First-principles data

With OFR2, we obtain for P substituting for N (next to 6 Mo) in Mo6Ti2CN3 in No. 5 (1 out of 9) (remark: doubtful: it includes the strain energy of another functional's geometry) an energy of substitution of 2.99 eV.

Calculations on Bi substituting for Sn (next to 2 Ge and 2 Sn) in ordered Sn0.4Ge0.6 in No. 5 (1 out of 12) with r2SCAN yield an energy of substitution of 0.83 eV.

Calculations on Ni substituting for Fe (next to 2 Fe and 10 Pt) in Pt5Fe3 in No. 10 (1 out of 12) with MACE-MPA-0 (machine-learned potential) yield an energy of substitution of 0.31 eV.

With rev-vdW-DF2, we obtain for As substituting for Bi in Y4Sb3Bi in Pm-3m (1 in 4) (remark: doubtful: it includes the strain energy of another functional's geometry) an energy of substitution of -1.16 eV.

With PET-OMAD-S (machine-learned potential), we obtain for Sb substituting for Ti in HfTiSe3Te in P21/m (1 in 4) (remark: doubtful: it includes the strain energy of another functional's geometry) an energy of substitution of 2.71 eV.

With LDA, we obtain for C substituting for N (site 1 of 2) in AlGa5N2As4 in No. 8 (1 out of 6) (remark: doubtful: it includes the strain energy of another functional's geometry) an energy of substitution of 2.37 eV.

With optB86b-vdW, we obtain for Cl substituting for P in chalcopyrite zinc silicon phosphide (1 out of 16) (remark: doubtful: it includes the strain energy of another functional's geometry) an energy of substitution of 1.18 eV.

With SevenNet-l3i5 (machine-learned potential), we obtain for Al substituting for Si in ZrCaSi2O7 in No. 5 (1 out of 6) an energy of substitution of 1.90 eV.

Calculations on Pd substituting for Ni in Sn2NiMg in No. 65 (1 out of 9) with HSE06 yield an energy of substitution of -0.94 eV.

With HSE06, we obtain for Ga substituting for Zn (4-fold site) in InZn3La in No. 12 (1 out of 18) an energy of substitution of -0.45 eV.

With r²SCAN+D4, we obtain for Zn substituting for Bi in Bi2O2Se (bismuth oxyselenide) in No. 139 (1 out of 10) an energy of substitution of 0.94 eV.

Calculations on Ni substituting for Ti in Ti2CaO4 in No. 63 (1 out of 12) with PBEsol (remark: doubtful) yield an energy of substitution of 4.14 eV.

Calculations on Sr substituting for In in phi-In2Ag in No. 140 (1 out of 16) with PET-OMAD-S (machine-learned potential) yield an energy of substitution of -1.14 eV.

Calculations on Au substituting for Cu in SnNiCuAg in No. 40 (1 out of 8) with PBEsol yield an energy of substitution of 0.07 eV.

Calculations on In substituting for Mg in MgRb3H5 in No. 140 (1 out of 4) with r²SCAN+D3(BJ) yield an energy of substitution of 2.48 eV.

Calculations on S substituting for As (next to 1 Al and 3 Ga) in Al2Ga2N3As in No. 1 (1 out of 4) with HSE06 (remark: doubtful: it includes the strain energy of another functional's geometry) yield an energy of substitution of -0.83 eV.

With r2SCAN, we obtain for Cr substituting for Mo in NbMoGe4 in C2/m (1 in 6) an energy of substitution of 1.17 eV.

With PET-OMat-S (machine-learned potential), we obtain for Mn substituting for Cr (14-fold site) in Cr3MoV4 in No. 47 (1 out of 12) an energy of substitution of -0.48 eV.

Calculations on Zn substituting for Al in NiAs-type aluminum arsenide (1 out of 18) with BEEF-vdW (remark: doubtful: it includes the strain energy of another functional's geometry) yield an energy of substitution of 0.75 eV.

With r²SCAN+SOC, we obtain for Se substituting for S (next to 3 Al and 1 Zn) in ZnAl5S8 in F-43m (1 in 32) an energy of substitution of 0.62 eV.

With PBEsol, we obtain for Be substituting for Pb in PbSe2 in I4/mcm (1 in 8) (remark: doubtful) an energy of substitution of 0.71 eV.

Calculations on Al substituting for Nb in lithium niobite (LiNbO2) (1 out of 8) with PBEsol yield an energy of substitution of 2.20 eV.

With SevenNet-l3i5 (machine-learned potential), we obtain for I substituting for Se (site 6 of 6) in Hf4SSe6Te in No. 156 (1 out of 24) (remark: doubtful: it includes the strain energy of another functional's geometry) an energy of substitution of 0.35 eV.

Calculations on S substituting for F (site 1 of 2) in MgMoF6 in C2/m (1 in 24) with HSE06+D3(BJ) (remark: doubtful: it includes the strain energy of another functional's geometry) yield an energy of substitution of 4.22 eV.

With r2SCAN, we obtain for Fe substituting for Ni in CuNiSr2Sb2 in No. 187 (1 out of 4) (remark: doubtful) an energy of substitution of 0.77 eV.

Calculations on Li substituting for Al in Al2Pd in No. 225 (1 out of 32) with MS-PBEl (remark: doubtful: it includes the strain energy of another functional's geometry) yield an energy of substitution of 0.93 eV.

Calculations on S substituting for Se (site 5 of 8) in PtSn2TaSe8 in No. 156 (1 out of 32) with r²SCAN+rVV10 yield an energy of substitution of -0.07 eV.

Calculations on Sn substituting for Zr (6-fold site) in AlZr3N2 in No. 194 (1 out of 24) with r2SCAN (remark: doubtful: the cell's symmetry or starting geometry may have kept it from a lower structure) yield an energy of substitution of 7.33 eV.

With PBEsol, we obtain for S substituting for O (3-fold site) in Zr3GeO8 in Fmm2 (1 in 16) an energy of substitution of 4.81 eV.

With r2SCAN, we obtain for In substituting for Ag in Al5AgCo4 in No. 123 (1 out of 4) an energy of substitution of 1.00 eV.

With PBEsol, we obtain for In substituting for Al in W2MoAl in P42/mmc (1 in 8) an energy of substitution of 1.74 eV.

With PET-OMat-S (machine-learned potential), we obtain for Li substituting for Ag (next to 2 Ag and 10 Au) in Ag3Au13 in No. 38 (1 out of 6) an energy of substitution of -1.22 eV.